At the transition-state theory on HSE06-D3(BJ)//r2SCAN+rVV10 with a ωB97M-V cluster correction level, the etch step (*N)2(*NH)Si(OCH3) + HF(g) → (*N)2(*NH)SiF + CH3OH(g) (HF replacing OCH3) on β-Si3N4(0001) with 6.0 NH2 and 6.0 NH per nm² (1.50 nm² cell) (remark: r2SCAN+rVV10 missed its lab check on barriers) shows a log10 of the rate constant in s⁻¹ for reaction from the adsorbed state at 25 °C of -24.7, a log10 of the rate constant in s⁻¹ for reaction from the adsorbed state at 250 °C of -9.0 and a log10 of the rate constant in s⁻¹ for reaction from the adsorbed state at 600 °C of -0.7.
At the r2SCAN+rVV10 level, polar orthorhombic (Pca21) Hf0.75Zr0.25O2 with Ge on 6.25% of the cation sites (stress-free, one quasi-random Hf23Zr7Ge2O64 cell) (remark: not checked against measurements) shows a mean optical dielectric constant of 4.76.